compound & case & method & remark & result \\
\hline
bare (-111) surface of monoclinic HfO$_{2}$ & N atom (bonded to N and O) of intact adsorbed N2O, at a coverage of 0.76/nm² & PBEsol ΔSCF on r2SCAN+rVV10 geometries & its lab check passed, but had no case like this; less sure, as electrons probably drifted into a level that the hole pulls down & nitrogen 1s ionisation energy referred to the adsorbate-free surface's vacuum level after calibration against a single measured line 410.70 eV \\
aqueous H$_{2}$O$_{2}$/F⁻ oxidation of the Ge-Si bond in a Ge(SiH$_{3}$)(OH)$_{2}$-SiH$_{3}$ cluster representing SiGe & stepwise oxidation by 1 molar preassociated etchant with 3 added explicit waters & ωB97M-V/SMD//B3LYP-D4 & this method missed its lab check & reactant-complex free energy at 25 °C, referenced to the free reactants 15.2 kJ mol⁻¹; Gibbs free energy of the first intermediate (bond intact) relative to the separated reactants at 25 °C 2.3 kJ mol⁻¹; Gibbs energy of the second transition state relative to the separated reactants (Si-O forms, Ge-Si breaks and H transfer, 25 °C) 33.5 kJ/mol; Gibbs energy of the second reaction intermediate referenced to the infinitely separated reactants (after bond scission, with no group in its place, 25 °C) -0.2 kJ mol⁻¹; TS3 free energy vs. free reactants (Si-F bond rupture, 25 °C) 51.9 kJ mol⁻¹; Gibbs energy of the third intermediate relative to the separated reactants (with the bond broken and nothing in its place, 25 °C) 28.5 kJ/mol \\